DFT results

Crystal  Space group  System  Theory  Spin density integrated over the atom's Voronoi cell [electrons]
diamond cubic silicon  No. 227  interstitial osmium atom, charge -1, spin 1/2, about D2d symmetry, nucleus: Si with 4 Si at 2.35 to 2.36 Å, 5.95 Å from the atom with the most spin, mean of 8 alike  r2SCAN on HSE06 geometries  0.006
3C-silicon carbide  No. 216  interstitial nitrogen atom, 3C polytype, charge 0, spin 1/2, about C2v symmetry, nucleus: C with 1 N at 1.38 Å and 2 Si at 1.79 Å, with the most spin  r2SCAN on HSE06 geometries  0.677